Relaxed structures from a DFT study of Si on Hf's site in a stack of monoclinic HfO2(001) between TiN(111) electrodes

They can include metastable forms and reference structures, such as a clean host or a free molecule. Learned potentials proposed many of the starting structures, and made any amorphous part.

A periodic cell (Hf71N60O144SiTi80, net moment 0.4 μB), relaxed in r2SCAN:
356
Lattice="15.3412 0 0 0 10.3626 0 -0.6477 1.15 25.4566" pbc="T T T"
Ti 6.431 5.388 0.005
Ti 4.857 7.98 0.017
Ti 9.411 0.107 0.137
Ti 0.297 0.232 0.081
Ti 6.452 0.184 0.082
Ti 1.752 2.734 0.115
Ti 4.882 2.719 0.067
Ti 7.959 2.8 0.096
Ti 0.253 5.417 0.098
Ti 9.42 5.35 0.112
Ti 1.754 7.951 0.124
Ti 7.902 7.965 0.067
N 1.865 1.015 1.144
N 11.038 1.035 1.13
N 14.087 1.067 1.133
N 3.351 3.612 1.146
N 6.404 3.649 1.144
N 12.558 3.664 1.117
N 1.843 6.196 1.121
N 4.86 6.206 1.131
N 11.031 6.216 1.101
N 14.047 6.254 1.131
N 0.24 8.82 1.145
N 12.54 8.843 1.1
N 4.862 1.024 1.159
N 7.938 1.056 1.228
N 0.269 3.634 1.157
N 9.496 3.615 1.172
N 7.933 6.224 1.177
N 3.335 8.788 1.169
N 6.411 8.791 1.176
N 9.48 8.766 1.181
Ti 3.344 1.859 2.346
Ti 12.567 1.897 2.282
Ti 1.835 4.5 2.338
Ti 4.874 4.477 2.318
Ti 11.037 4.497 2.309
Ti 14.059 4.496 2.306
Ti 3.344 7.04 2.322
Ti 9.475 7.099 2.344
Ti 12.547 7.071 2.264
Ti 1.823 9.669 2.338
Ti 4.874 9.668 2.341
Ti 11.033 9.678 2.337
Ti 14.064 9.676 2.3
Ti 0.285 1.898 2.381
Ti 6.426 1.919 2.383
Ti 9.461 1.927 2.377
Ti 7.921 4.499 2.372
Ti 0.262 7.091 2.364
Ti 6.416 7.061 2.363
Ti 7.946 9.668 2.388
N 6.404 0.178 3.593
N 9.498 0.186 3.601
N 12.541 0.192 3.558
N 1.811 2.744 3.602
N 4.876 2.765 3.606
N 7.942 2.787 3.624
N 11.027 2.78 3.578
N 14.07 2.771 3.561
N 0.275 5.345 3.58
N 3.341 5.341 3.593
N 6.405 5.349 3.598
N 9.497 5.356 3.592
N 12.548 5.375 3.551
N 1.807 7.921 3.596
N 4.873 7.927 3.583
N 7.951 7.941 3.596
N 11.027 7.955 3.572
N 14.065 7.955 3.558
N 0.271 10.519 3.582
N 3.338 10.523 3.596
Ti 1.788 1.002 4.848
Ti 4.879 1.028 4.84
Ti 14.083 1.045 4.798
Ti 7.93 1.052 4.828
Ti 11.017 1.076 4.846
Ti 0.27 3.637 4.801
Ti 3.318 3.606 4.818
Ti 12.54 3.627 4.822
Ti 1.795 6.192 4.846
Ti 4.871 6.178 4.837
Ti 7.95 6.229 4.819
Ti 14.09 6.23 4.798
Ti 11.032 6.257 4.825
Ti 0.282 8.814 4.804
Ti 3.331 8.784 4.819
Ti 6.416 8.806 4.815
Ti 9.486 8.833 4.848
Ti 12.551 8.809 4.818
Ti 6.415 3.632 4.878
Ti 9.478 3.652 4.866
N 0.258 1.854 6.008
N 3.345 1.87 6.035
N 9.486 1.919 6.026
N 12.511 1.946 6.035
N 1.807 4.449 6.033
N 11.04 4.51 6.017
N 14.081 4.489 5.99
N 0.275 7.037 6.026
N 3.344 7.037 6.03
N 6.411 7.068 6
N 9.522 7.098 6.009
N 12.521 7.13 6.032
N 1.808 9.62 6.025
N 4.859 9.685 5.995
N 7.942 9.698 6.024
N 11.03 9.693 6.014
N 14.089 9.665 5.997
N 6.415 1.902 6.073
N 4.895 4.502 6.064
N 7.951 4.501 6.064
Ti 1.766 2.712 7.135
Ti 14.095 2.729 7.089
Ti 4.858 2.784 7.137
Ti 0.249 5.249 7.146
Ti 9.502 5.413 7.097
Ti 12.62 5.383 7.067
Ti 1.803 7.901 7.143
Ti 7.955 7.943 7.118
Ti 14.103 7.904 7.096
Ti 4.906 7.97 7.07
Ti 6.419 10.485 7.098
Ti 9.481 10.558 7.124
Ti 12.618 10.561 7.071
Ti 7.993 2.729 7.206
Ti 3.372 5.294 7.197
Ti 6.562 5.431 7.202
Ti 0.251 10.44 7.151
Ti 3.334 10.475 7.177
Ti 11.012 2.863 7.292
Ti 11.035 8.056 7.279
O 13.973 1.079 8.412
O 3.224 3.434 8.384
O 13.96 6.246 8.426
O 8.034 6.3 8.365
O 3.382 8.586 8.413
O 6.343 8.74 8.391
O 7.942 0.88 8.541
O 0.398 3.519 8.546
O 0.415 8.683 8.562
O 5.669 2.799 9.046
O 11.186 2.874 9.312
O 11.163 8.047 9.293
Hf 4.237 6.867 9.643
Hf 4.126 1.66 9.67
Hf 9.457 1.926 9.73
Si 6.546 4.035 9.745
Hf 9.461 6.983 9.694
Hf 2.138 4.472 9.847
Hf 2.103 9.564 9.838
Hf 15.004 2.043 9.886
Hf 12.23 4.463 9.902
Hf 14.976 7.226 9.899
Hf 12.18 9.639 9.884
Hf 7.248 9.695 9.955
O 5.501 5.363 10.186
O 5.474 10.679 10.305
O 10.665 5.558 10.427
O 10.584 10.745 10.396
O 0.56 5.562 10.478
O 0.54 10.714 10.461
O 13.786 3.399 10.82
O 13.746 8.583 10.83
O 8.723 8.531 10.908
O 3.49 3.226 10.995
O 3.506 8.388 10.981
O 3.09 0.597 11.236
O 8.207 0.727 11.228
O 13.478 0.839 11.195
O 8.91 3.185 11.178
O 3.187 5.814 11.211
O 13.501 6.019 11.204
O 8.361 6.004 11.271
O 0.969 3.168 11.394
O 6.35 3.49 11.44
O 0.959 8.341 11.41
O 6.286 8.656 11.577
O 11.54 3.714 11.897
O 11.457 8.846 11.863
Hf 14.892 4.752 12.149
Hf 4.722 9.907 12.145
Hf 14.873 9.939 12.14
Hf 4.739 4.694 12.152
Hf 9.777 4.795 12.203
Hf 9.802 9.985 12.207
Hf 7.579 7.367 12.546
Hf 2.409 2.143 12.562
Hf 7.614 2.233 12.575
Hf 12.647 2.22 12.572
Hf 2.426 7.328 12.566
Hf 12.637 7.387 12.574
O 5.931 0.992 12.915
O 11 1.088 12.949
O 5.927 6.149 12.892
O 0.845 0.865 13.008
O 0.872 6.032 13.016
O 11.021 6.254 12.979
O 4.005 3.274 13.517
O 14.256 3.252 13.505
O 14.247 8.432 13.503
O 4.002 8.456 13.532
O 9.127 8.483 13.566
O 9.139 3.316 13.68
O 3.568 0.649 13.803
O 8.663 0.668 13.816
O 3.572 5.821 13.796
O 13.801 5.786 13.818
O 13.79 10.963 13.816
O 8.659 5.845 13.851
O 1.598 2.997 14.286
O 6.697 3.049 14.282
O 1.598 8.18 14.283
O 6.732 8.157 14.353
O 11.963 2.843 14.526
O 11.949 8.041 14.507
Hf 5.128 1.756 14.745
Hf -0.016 1.727 14.77
Hf 10.236 1.764 14.818
Hf -0.012 6.915 14.77
Hf 5.122 6.936 14.761
Hf 10.239 6.927 14.808
Hf 13.123 4.341 15.227
Hf 2.875 4.351 15.181
Hf 8.014 4.357 15.222
Hf 2.88 9.532 15.183
Hf 8.003 9.526 15.198
Hf 13.124 9.518 15.225
O 11.424 5.442 15.544
O 11.423 10.614 15.522
O 1.261 5.565 15.591
O 6.356 5.55 15.57
O 1.255 10.731 15.583
O 6.369 10.734 15.561
O 4.441 3.24 16.131
O 4.447 8.416 16.14
O 9.585 3.245 16.229
O 14.697 3.236 16.156
O 9.576 8.424 16.191
O 14.702 8.416 16.166
O 3.994 5.883 16.43
O 9.102 5.892 16.447
O 14.227 5.904 16.441
O 4 11.064 16.412
O 9.1 11.076 16.415
O 14.23 11.079 16.435
O 2.094 3.607 16.999
O 7.176 3.562 16.985
O 2.1 8.785 17.01
O 7.204 8.77 17.012
O 12.402 8.886 17.143
O 12.409 3.712 17.153
Hf 0.456 4.804 17.411
Hf 5.557 4.782 17.393
Hf 10.68 4.791 17.427
Hf 0.454 9.976 17.413
Hf 5.557 9.962 17.389
Hf 10.669 9.962 17.4
Hf 3.326 2.193 17.802
Hf 8.451 2.196 17.825
Hf 13.589 2.2 17.841
Hf 3.326 7.371 17.822
Hf 8.455 7.38 17.839
Hf 13.582 7.386 17.858
O 11.853 1.118 18.101
O 11.851 6.321 18.122
O 1.671 1.037 18.175
O 6.816 0.97 18.223
O 1.68 6.207 18.203
O 6.817 6.159 18.228
O -0.197 3.325 18.783
O 4.885 3.307 18.762
O 10.008 3.299 18.804
O -0.195 8.505 18.814
O 4.89 8.488 18.768
O 10.009 8.493 18.811
O 9.547 5.835 19.047
O 4.44 11.031 19.029
O 9.526 11.003 19.008
O 14.675 5.85 19.063
O 4.447 5.852 19.066
O 14.671 11.017 19.063
O 2.542 2.937 19.642
O 7.618 2.978 19.604
O 2.541 8.108 19.666
O 7.637 8.139 19.653
O 12.878 2.803 19.774
O 12.861 8.012 19.799
Hf 11.146 1.717 19.993
Hf 6.01 1.755 20.015
Hf 6.028 6.924 20.039
Hf 11.134 6.924 20.031
Hf 0.884 1.777 20.054
Hf 0.875 6.962 20.075
Hf 8.904 4.347 20.44
Hf 3.724 4.374 20.428
Hf 14.02 4.369 20.447
Hf 3.733 9.56 20.412
Hf 8.877 9.577 20.444
Hf 14.026 9.555 20.485
O 12.307 5.442 20.671
O 12.308 10.594 20.704
O 2.102 5.555 20.821
O 2.108 10.725 20.785
O 7.289 5.583 20.953
O 7.248 10.76 20.962
O 10.552 3.291 21.332
O 0.21 3.227 21.422
O 5.295 3.228 21.375
O 5.32 8.419 21.374
O 10.459 8.459 21.41
O 0.197 8.398 21.489
O 4.873 11.057 21.641
O 9.945 11.067 21.554
O 4.914 5.837 21.717
O -0.267 5.86 21.711
O 9.95 5.878 21.662
O -0.263 11.046 21.694
O 8.095 3.459 22.168
O 2.936 3.665 22.244
O 8 8.707 22.293
O 2.997 8.88 22.274
O 13.277 3.851 22.385
O 13.284 9.075 22.519
Hf 6.436 4.596 22.617
Hf 1.277 4.758 22.72
Hf 11.53 4.78 22.68
Hf 6.327 9.86 22.65
Hf 11.457 9.937 22.696
Hf 1.324 9.952 22.74
Hf 4.038 2.148 22.944
Hf 14.061 2.051 22.86
Hf 9.673 2.302 22.942
Hf 4.109 7.326 22.932
Hf 14.087 7.265 22.913
Hf 9.406 7.455 22.94
O 12.129 1.475 23.102
O 12.18 6.623 23.164
O 2.265 1.265 23.331
O 2.48 6.283 23.326
O 5.665 3.136 24.075
O 5.721 8.32 24.093
O -0.102 3.083 24.193
O 7.349 5.639 24.155
O 7.254 10.8 24.231
O 10.129 10.949 24.238
O 4.522 10.819 24.251
O 8.724 2.981 24.544
Ti 11.941 1.322 25.247
Ti 2.661 6.429 25.341
Ti 11.928 6.515 25.268
Ti 2.689 1.21 25.359
Ti 10.391 3.916 25.419
Ti 10.348 9.125 25.408
Ti 13.445 9.147 25.4
Ti 13.47 3.939 25.45

A periodic cell (Hf71N60O144SiTi80, net moment 0.4 μB), relaxed in r2SCAN:
356
Lattice="15.3412 0 0 0 10.3626 0 -0.6477 1.15 25.4566" pbc="T T T"
Ti 6.429 5.39 -0.002
Ti 4.856 7.984 0.012
Ti 9.412 0.107 0.137
Ti 0.294 0.234 0.077
Ti 6.448 0.192 0.077
Ti 1.75 2.735 0.112
Ti 4.88 2.723 0.061
Ti 7.953 2.797 0.091
Ti 0.254 5.418 0.099
Ti 9.417 5.35 0.111
Ti 1.754 7.953 0.122
Ti 7.9 7.967 0.063
N 1.863 1.017 1.141
N 11.036 1.034 1.128
N 14.085 1.068 1.131
N 3.348 3.614 1.141
N 6.401 3.649 1.14
N 12.557 3.666 1.117
N 1.84 6.198 1.117
N 4.858 6.209 1.127
N 11.029 6.216 1.099
N 14.045 6.255 1.13
N 0.237 8.821 1.142
N 12.538 8.843 1.1
N 4.86 1.026 1.157
N 7.937 1.054 1.225
N 0.268 3.635 1.155
N 9.494 3.614 1.168
N 7.93 6.226 1.172
N 3.332 8.792 1.164
N 6.409 8.792 1.172
N 9.478 8.764 1.178
Ti 3.345 1.861 2.344
Ti 12.564 1.898 2.281
Ti 1.833 4.503 2.335
Ti 4.87 4.477 2.314
Ti 11.038 4.496 2.308
Ti 14.059 4.496 2.306
Ti 3.337 7.045 2.312
Ti 9.471 7.097 2.341
Ti 12.545 7.07 2.264
Ti 1.82 9.672 2.332
Ti 4.872 9.667 2.339
Ti 11.029 9.678 2.338
Ti 14.061 9.677 2.299
Ti 0.286 1.9 2.381
Ti 6.426 1.918 2.38
Ti 9.456 1.927 2.376
Ti 7.92 4.5 2.362
Ti 0.259 7.092 2.362
Ti 6.416 7.06 2.359
Ti 7.945 9.664 2.379
N 3.338 0.166 3.592
N 6.403 0.181 3.593
N 9.493 0.183 3.601
N 12.54 0.19 3.556
N 1.812 2.747 3.601
N 4.871 2.766 3.599
N 7.94 2.782 3.614
N 11.027 2.779 3.573
N 14.069 2.771 3.56
N 0.273 5.345 3.577
N 3.338 5.343 3.588
N 6.398 5.352 3.583
N 9.495 5.356 3.586
N 12.547 5.374 3.55
N 1.806 7.924 3.593
N 4.87 7.933 3.576
N 7.945 7.943 3.593
N 11.025 7.953 3.57
N 14.063 7.955 3.557
N 0.27 10.52 3.577
Ti 1.779 0.997 4.84
Ti 7.933 1.034 4.826
Ti 14.084 1.044 4.795
Ti 11.023 1.072 4.843
Ti 0.27 3.639 4.801
Ti 3.321 3.599 4.827
Ti 9.485 3.645 4.846
Ti 12.541 3.63 4.819
Ti 1.79 6.191 4.837
Ti 4.858 6.195 4.815
Ti 7.941 6.221 4.812
Ti 14.09 6.227 4.798
Ti 11.03 6.257 4.826
Ti 0.28 8.818 4.802
Ti 3.334 8.795 4.811
Ti 6.412 8.817 4.821
Ti 9.486 8.819 4.843
Ti 12.549 8.806 4.819
Ti 4.878 1.043 4.855
Ti 6.411 3.633 4.85
N 0.264 1.859 6.009
N 3.35 1.881 6.041
N 9.479 1.911 6.008
N 12.511 1.945 6.031
N 1.812 4.451 6.032
N 4.88 4.513 6.021
N 7.936 4.502 6.045
N 11.036 4.505 6.017
N 14.083 4.488 5.992
N 0.276 7.039 6.023
N 3.336 7.045 6.021
N 6.398 7.06 5.994
N 9.511 7.094 6.005
N 12.516 7.128 6.035
N 1.811 9.621 6.021
N 4.856 9.696 5.996
N 7.947 9.689 6.037
N 11.023 9.686 6.009
N 14.088 9.667 5.996
N 6.426 1.913 6.06
Ti 1.786 2.72 7.131
Ti 14.092 2.725 7.085
Ti 0.258 5.251 7.145
Ti 9.486 5.419 7.077
Ti 12.622 5.38 7.068
Ti 1.805 7.913 7.132
Ti 7.937 7.924 7.113
Ti 14.099 7.903 7.089
Ti 4.899 7.972 7.065
Ti 0.254 10.444 7.145
Ti 6.4 10.506 7.118
Ti 9.482 10.567 7.131
Ti 12.613 10.554 7.068
Ti 4.911 2.844 7.193
Ti 7.955 2.767 7.174
Ti 3.374 5.304 7.199
Ti 6.487 5.41 7.166
Ti 3.336 10.486 7.16
Ti 11 2.842 7.274
Ti 11.017 8.053 7.292
O 13.984 1.087 8.4
O 3.258 3.42 8.392
O 7.994 6.205 8.362
O 13.989 6.256 8.412
O 3.379 8.584 8.407
O 6.328 8.724 8.393
O 7.99 0.734 8.54
O 0.413 3.507 8.549
O 0.43 8.669 8.563
O 7.754 3.353 9.167
O 11.07 2.929 9.296
O 11.12 8.049 9.302
Si 6.184 3.675 9.589
Hf 4.315 6.831 9.643
Hf 4.175 1.683 9.651
Hf 9.325 1.99 9.732
Hf 9.423 6.947 9.692
Hf 2.143 4.478 9.84
Hf 2.134 9.58 9.84
Hf 14.998 2.047 9.89
Hf 12.197 4.447 9.905
Hf 14.965 7.241 9.909
Hf 12.124 9.651 9.896
Hf 7.252 9.661 9.961
O 5.562 5.246 10.093
O 5.508 10.714 10.307
O 10.649 5.554 10.444
O 10.544 10.788 10.393
O 0.582 5.587 10.475
O 0.555 10.723 10.453
O 13.779 3.413 10.804
O 13.73 8.603 10.82
O 8.722 8.514 10.914
O 3.471 3.217 10.979
O 3.523 8.369 10.962
O 3.108 0.595 11.229
O 8.167 0.718 11.231
O 13.482 0.855 11.193
O 3.25 5.796 11.194
O 13.508 6.039 11.198
O 8.363 5.992 11.296
O 8.984 3.124 11.356
O 0.958 3.177 11.389
O 6.246 3.319 11.387
O 0.969 8.347 11.392
O 6.271 8.632 11.57
O 11.565 3.741 11.923
O 11.446 8.865 11.862
Hf 4.784 4.645 12.133
Hf 14.888 4.758 12.139
Hf 4.727 9.903 12.142
Hf 14.874 9.945 12.129
Hf 9.776 4.796 12.24
Hf 9.792 10.015 12.199
Hf 2.406 2.141 12.55
Hf 2.443 7.313 12.55
Hf 7.603 2.222 12.612
Hf 12.643 2.223 12.582
Hf 7.586 7.365 12.552
Hf 12.631 7.402 12.571
O 5.933 6.123 12.877
O 0.841 0.871 13.001
O 5.936 0.944 12.956
O 11.001 1.093 12.969
O 0.877 6.031 13.006
O 11.027 6.269 12.992
O 4 3.269 13.505
O 14.256 3.26 13.501
O 14.249 8.439 13.491
O 4.001 8.455 13.521
O 9.122 8.5 13.569
O 3.555 0.651 13.801
O 8.659 0.683 13.822
O 9.134 3.334 13.767
O 3.568 5.823 13.795
O 13.802 5.793 13.813
O 13.791 10.968 13.815
O 8.66 5.861 13.87
O 1.597 2.999 14.278
O 6.666 3.076 14.273
O 1.602 8.178 14.264
O 6.723 8.158 14.35
O 11.969 2.844 14.543
O 11.952 8.054 14.507
Hf 5.117 1.75 14.747
Hf -0.016 1.735 14.765
Hf 10.235 1.777 14.836
Hf -0.009 6.921 14.759
Hf 5.115 6.933 14.753
Hf 10.243 6.939 14.815
Hf 2.87 4.356 15.171
Hf 8.012 4.366 15.248
Hf 13.124 4.352 15.228
Hf 2.873 9.53 15.173
Hf 7.997 9.528 15.198
Hf 13.125 9.529 15.225
O 11.425 10.62 15.534
O 11.422 5.448 15.551
O 1.256 5.568 15.586
O 6.35 5.56 15.577
O 1.25 10.731 15.577
O 6.373 10.747 15.578
O 4.43 3.244 16.129
O 4.442 8.417 16.133
O 14.695 3.242 16.153
O 9.572 8.431 16.196
O 14.701 8.421 16.16
O 9.59 3.248 16.271
O 3.987 5.886 16.429
O 14.225 5.911 16.438
O 3.995 11.066 16.41
O 9.097 11.08 16.42
O 14.229 11.086 16.436
O 9.101 5.896 16.459
O 2.087 3.61 16.994
O 7.164 3.556 16.989
O 2.094 8.785 17.003
O 7.197 8.767 17.009
O 12.403 8.892 17.148
O 12.414 3.724 17.163
Hf 0.453 4.808 17.407
Hf 5.548 4.786 17.393
Hf 10.681 4.794 17.438
Hf 0.451 9.979 17.409
Hf 5.554 9.966 17.389
Hf 10.67 9.967 17.403
Hf 3.319 2.198 17.798
Hf 8.451 2.199 17.837
Hf 13.587 2.205 17.84
Hf 3.321 7.375 17.816
Hf 8.451 7.385 17.843
Hf 13.581 7.39 17.856
O 11.85 1.126 18.106
O 11.849 6.331 18.126
O 1.666 1.04 18.172
O 6.817 0.966 18.235
O 1.676 6.211 18.201
O 6.815 6.158 18.234
O -0.2 3.329 18.782
O 4.879 3.309 18.761
O 10.009 3.304 18.824
O -0.198 8.509 18.812
O 4.885 8.489 18.765
O 10.005 8.498 18.815
O 4.435 11.034 19.027
O 9.524 11.007 19.013
O 9.546 5.839 19.054
O 4.442 5.854 19.064
O 14.671 5.853 19.062
O 14.667 11.02 19.063
O 2.536 2.942 19.639
O 7.612 2.985 19.609
O 2.535 8.114 19.662
O 7.63 8.146 19.655
O 12.88 2.803 19.781
O 12.86 8.015 19.803
Hf 11.146 1.722 19.999
Hf 6.004 1.758 20.014
Hf 6.022 6.928 20.038
Hf 11.133 6.93 20.034
Hf 0.88 1.781 20.051
Hf 0.872 6.965 20.072
Hf 3.719 4.377 20.424
Hf 8.902 4.351 20.446
Hf 14.018 4.374 20.448
Hf 3.728 9.563 20.408
Hf 8.871 9.582 20.446
Hf 14.025 9.559 20.484
O 12.303 5.444 20.673
O 12.306 10.594 20.709
O 2.099 5.559 20.82
O 2.104 10.73 20.784
O 7.287 5.591 20.957
O 7.245 10.769 20.97
O 10.552 3.295 21.342
O 0.207 3.23 21.422
O 5.291 3.235 21.375
O 5.315 8.426 21.372
O 10.452 8.463 21.414
O 0.195 8.402 21.488
O 4.867 11.063 21.636
O 9.943 11.07 21.556
O 4.91 5.842 21.713
O -0.27 5.863 21.71
O 9.948 5.882 21.668
O -0.267 11.049 21.693
O 8.093 3.463 22.171
O 2.932 3.667 22.241
O 7.992 8.713 22.296
O 2.992 8.884 22.27
O 13.276 3.856 22.39
O 13.283 9.078 22.525
Hf 6.432 4.603 22.614
Hf 1.274 4.761 22.717
Hf 11.528 4.784 22.682
Hf 6.317 9.867 22.651
Hf 11.455 9.938 22.697
Hf 1.321 9.957 22.738
Hf 14.056 2.053 22.859
Hf 4.036 2.154 22.942
Hf 9.671 2.303 22.944
Hf 4.105 7.331 22.928
Hf 14.09 7.269 22.914
Hf 9.394 7.457 22.939
O 12.124 1.478 23.101
O 12.184 6.624 23.168
O 2.264 1.268 23.332
O 2.478 6.285 23.325
O 5.666 3.136 24.074
O 5.717 8.32 24.09
O -0.106 3.083 24.193
O 7.351 5.642 24.152
O 4.526 10.817 24.242
O 7.253 10.804 24.232
O 10.127 10.947 24.238
O 8.722 2.981 24.544
Ti 11.941 1.322 25.244
Ti 2.661 6.433 25.338
Ti 11.929 6.516 25.268
Ti 2.689 1.215 25.357
Ti 10.389 3.915 25.419
Ti 13.469 3.938 25.447
Ti 10.346 9.127 25.409
Ti 13.443 9.149 25.396
